Calculated properties

At the RPBE//r2SCAN+rVV10 level, the reaction O-H* + BF3 → O-BF2* + HF (first ligand exchange) on (101)-oriented alpha-cristobalite SiO<sub>2</sub> with a silanol number of 4.9 OH/nm2 (all single silanols) (periodic cell with a 1.63 nm² cross section) (remark: r2SCAN+rVV10 missed its lab check on barriers) shows an activation energy from the adsorbed state of 0.80 eV, an energy of the activated complex with the isolated reactants taken as zero of 0.71 eV, a transition-state energy relative to the adsorbed products of 0.80 eV and an effective barrier with desorption included (largest climb from any state to a later one along the reaction path) of 0.80 eV.